Computed values

r²SCAN predicts that Ca6N3I2Cl [P-3m1] has a formation energy from the elements of -1.52 eV/atom.

r²SCAN gives Cu2SrCs2H6 [R-3m] a cell volume per atom of 19.2 Å3/atom.

r²SCAN predicts that Ni3TiSc2 [Immm] has a Ti NQCC (absolute value) of 14.0 MHz and a highest Ti NQR frequency of 2.92 MHz.

r²SCAN+U gives Pu2K2Cl7 [Cmmm] a N(E_F) of 0.74 per eV per atom.

HSE06 predicts that AgSeO3 [P-1] has a calculated direct band gap of 2.02 eV.

r²SCAN predicts that AuNi4Mg [F-43m] has an ε_2 at 0.5 eV excluding the intraband (Drude) term of 118, an ε_2 at 0.75 eV excluding the intraband (Drude) term of 63, an ε_2 at 1 eV excluding the intraband (Drude) term of 41, an ε_2 at 1.25 eV excluding the intraband (Drude) term of 28, an ε_2 at 1.5 eV excluding the intraband (Drude) term of 20 and an ε_2 at 2 eV excluding the intraband (Drude) term of 18.

r²SCAN gives AlIn3Y3 [C2/m] an Y 4d PDOS per atom integrated over occupied states of 2.0, an occupied Y 4d band center relative to the Fermi level of -1.61 eV, an In 5s PDOS per atom integrated over occupied states of 1.1, an occupied In 5s band center relative to the Fermi level of -5.85 eV, an In 5p PDOS per atom integrated over occupied states of 2.4 and an occupied In 5p band center relative to the Fermi level of -2.18 eV.

r²SCAN+rVV10 gives Ag2BaGeSe2S2 [C2] a Pugh ratio (K/G) of 2.46, a longitudinal acoustic velocity of 3.51 km s⁻¹, a shear wave velocity of 1.80 km s⁻¹, a v_m of 2.01 km s⁻¹, a Debye temperature θ_D of 206 K and a minimum lattice thermal conductivity of 0.46 W/m-K.

r²SCAN gives Zr2CN [P4/mmm] an ε_2 at 3 eV excluding the intraband (Drude) term of 5.5 and an ε_2 at 5 eV excluding the intraband (Drude) term of 10.

r²SCAN+U+rVV10 gives OsFe2Br8 [C2/m] a minimum Fe–Br interatomic distance of 2.35 Å and a minimum Os–Br interatomic distance of 2.48 Å.

r²SCAN predicts that SnFe3 [Pmmn] has a reflectivity at 450 nm of 49 %, a reflectivity at 550 nm of 50 %, a reflectivity at 633 nm of 54 % and a reflectivity at 650 nm of 55 %.

r²SCAN gives BaAuZn [P63/mmc] a spectral position of the reflectivity minimum of 660 nm and a reflectance at the local minimum of the reflection spectrum of 57 %.

r²SCAN+rVV10 gives C21H16N2 [P-1] an energy offset between the first and second valence bands of 0.18 eV.

HSE06 gives CrPa(AsO4)2 [Cm] a calculated direct band gap of 2.15 eV.

r²SCAN gives CoCu2BaSe4 [Ama2] a magnetic moment of 0.23 μB per atom.

r²SCAN gives Ga3Pd8La3 [C2/m] an ε_2 at 3 eV excluding the intraband (Drude) term of 14 and an ε_2 at 5 eV excluding the intraband (Drude) term of 6.8.

r²SCAN+rVV10 gives Ga2AuLiTe4 [I-4] a calculated direct band gap of 1.06 eV and a calculated band gap in the presence of spin-orbit coupling of 0.85 eV.

r²SCAN predicts that FrLiN2H4 [P6222] has a formation energy relative to the convex hull of 0.0 meV atom⁻¹, a crystal density of 4.33 g cm⁻³ and a formation energy with SOC of -0.488 eV/atom.

r²SCAN gives IrRuScY [F-43m] a stiffness matrix element C11 of 252 GPa, a stiffness matrix element C12 of 94.7 GPa and a stiffness matrix element C44 of 58.7 GPa.

r²SCAN predicts that In2AgBa [Cmcm] has a CIELAB lightness of 78, an a* value of -2, a color parameter b* of -1 and a chroma C* of 2.

r²SCAN gives ZnNb4 [Fmmm] (remark: metallic, and in good metals electrons carry most of the heat) a Pugh ratio (K/G) of 2.96, a longitudinal acoustic velocity of 5.29 km s⁻¹, a shear wave velocity of 2.55 km s⁻¹, a v_m of 2.87 km s⁻¹, a Debye temperature θ_D of 331 K and a minimum lattice thermal conductivity of 0.87 W/m-K.

r²SCAN predicts that CeRhAs [Pnma] has an avg. Bader vol. (Ce) of 19.4 Å^3, an avg. Bader vol. (Rh) of 20.2 Å^3 and an avg. Bader vol. (As) of 21.2 Å^3.

r²SCAN predicts that NbMnCoIr [Pmmm] has a free-carrier plasma frequency of 4.51 eV, a root-mean-square Fermi velocity of 5.07 ×10⁵ m/s, a bulk resistivity × electron mean free path of 12.9 ×10⁻¹⁶ Ω m², a plasma frequency along the direction where it is lowest of 3.74 eV, a maximum Drude plasma frequency of 5.06 eV and a product of bulk resistivity and mean free path (ρ_0λ) along the optimal axis of 10.5 ×10⁻¹⁶ Ω m².

r²SCAN gives Zn2Tl2KF7 [I4/mmm] a m*_DOS (electrons) of 3.2 m_0, a CB effective density of states at room temperature of 1.4e+20 per cm³, an E_CB2 − E_CB1 of 0.00 eV, a hole effective mass of 2.0 m_0, a hole density-of-states effective mass of 4.9 m_0 and an effective DOS N_v (T = 300 K) of 2.7e+20 per cm³.